Computed values

Within PET-OMAD-S (machine-learned potential), Ba4Sr6PdPt [C2/m] is found to have a mean atomic volume of 47.2 Å^3/atom.